An O atom (bonded to 3 Ga; 3.04 Å from the defect) at an O vacancy (charge +2; the missing O was bonded to 3 Ga; nearest metals Ga at 2.5 Å, Ga at 3.3 Å, Zn at 3.3 Å, Zn at 3.4 Å and Ga at 3.5 Å) in a-Ga-Zn-O (cation ratio Ga:Zn = 2:1) was studied in HSE06 on r²SCAN geometries (remark: such values missed their lab check; a learned potential made the glass; includes a lasting rearrangement of the glass), where its quadrupole coupling C_Q of ¹⁷O equals 5.22 MHz.